According to optB86b-vdW on r2SCAN geometries, manganese diffusion by exchange with a vacancy in Al3Ru2 in I4/mmm (on Al's site, paired with a vacancy of Al) (remark: not checked against measurements) has an impurity–vacancy binding energy (positive if attractive) of -0.03 eV.
At the r2SCAN level, tin diffusion by exchange with a vacancy in NiSi2 in Fm-3m (on Si's site, paired with a vacancy of Si) (remark: not checked against measurements) shows an impurity–vacancy binding energy (positive if attractive) of 0.49 eV.